formula, case, functional, remark, result
clean TiN(100), "reaction CoCp2 → C10H9Co* + H* (by C-H scission, with the H going to the surface's N; CoCp2 = bis(cyclopentadienyl)cobalt), surface cell area 1.16 nm², p = 10 Pa", transition-state theory on r²SCAN+rVV10, "this method missed its lab check on sticking probabilities; the product can fall back, so it assumes a further step that takes 1 s; with estimated vibrations", "log10 of the net rate per site in s⁻¹, ignoring competing reactions (150 °C) -14.1; log10 of the net rate per site in s⁻¹, ignoring competing reactions (250 °C) -14.0; log10 of the net rate per site in s⁻¹, ignoring competing reactions (350 °C) -13.9; log10 of the net rate per site in s⁻¹, ignoring competing reactions (450 °C) -13.8"
hydroxylated monoclinic HfO2(-111) surface with 2.3 terminal and 2.3 bridging OH groups per nm², "bis(ethylcyclopentadienyl)ruthenium adsorbed on a full inhibitor layer of aniline (bound by aniline + OH* → C6H6N* + H2O; 4.6 per nm²), simulation cell cross-section 1.31 nm²", ωB97M-V//r²SCAN+rVV10, not checked against measurements, molecular adsorption energy (negative if bound) -0.73 eV
"NH2/NH-terminated amorphous Si3N4 (4.3 NH2/nm², 4.3 NH/nm²)", "bis(ethylcyclopentadienyl)ruthenium adsorbed on a full inhibitor layer of (3-aminopropyl)triethoxysilane (bound by APTES → SiC9H22NO3* + H*; 1.7 per nm²), less one molecule per cell,, simulation cell cross-section 1.16 nm²", r²SCAN+rVV10, one patch of a glass that a learned potential made; the slab has a lower form, shortest distance from the molecule's C to the surface's H 2.38 Å; height of the precursor's Ru above the undisturbed layer's top heavy atom -3.5 Å; net Bader charge of the adsorbed molecule 0.01 e
OH-terminated amorphous SiO2 (4.1 OH nm⁻²), "reaction C4H11O2Si* + H2O → C4H12O3Si + H* at a full inhibitor layer of butyltrihydroxysilane (bound by Si(nBu)(OH)3 + H* → SiC4H11O2* + H2O; 2.8 per nm²), surface cell area 1.45 nm², p = 10 Pa", transition-state theory on HSE06-D3(BJ)//r²SCAN+rVV10, r2SCAN+rVV10 missed its lab check on layers' densities and losses; one patch of a glass that a learned potential made; the slab has a lower form, Arrhenius activation energy of the reaction from the adsorbed state (250 °C) 1.66 eV; log10 of the rate constant of the reaction from the adsorbed state in s⁻¹ (250 °C) -4.6; log10 of the reverse rate constant in s⁻¹ (250 °C) 1.5; Arrhenius activation energy of desorption of the gaseous product (250 °C) 1.19 eV; log10 of the rate constant of desorption of the gaseous product in s⁻¹ (250 °C) 8.4; log10 of the reaction probability per collision (250 °C) -14.5